Calculated properties

## Zr2NbVN4 (Pmm2)
PET-OMat-S (machine-learned potential) results
bulk elastic modulus: 246 GPa